Computed values

Task: estimate the rev-vdW-DF2 on r2SCAN+rVV10 geometries result for the reaction Si-CH3 + H2O → Si-OH + CH4 of one molecule with one Si-CH3 bond in amorphous porous organosilicate (SiCOH) with a 2:3 molar ratio of methyl groups to silicon (Si27C18O45H54 structural model) (site selected as typical, Si–C distance 1.84 Å, first shell of 3 O and 1 C for the attacked Si, 3 H and 1 Si for the leaving C, Si–C–neighbor angles 111°, 111°, 111°) (remark: not checked against measurements; the glass is a bond-switching model).
Answer: energy of the unreacted molecule adjacent to the bond vs. the isolated molecule and guest-free glass -0.40 eV

Q: What does r2SCAN+rVV10 give for the reaction Si-C + H2O → Si-OH + H-C of one molecule with one Si-C bond in hydrogenated amorphous silicon carbonitride (SiCN:H) with 39% H (modelled as Si36N22C28H54) (at one 1.89 Å bond picked for a low product, with the attacked Si bonded to 1 H, 1 N and 2 C, and the leaving C to 1 H and 3 Si at angles of 90°, 110° and 146° to the bond) (remark: not checked against measurements; the glass is a bond-switching model)?
A: The energy of the unreacted molecule adjacent to the bond vs. the isolated molecule and guest-free glass is -0.42 eV.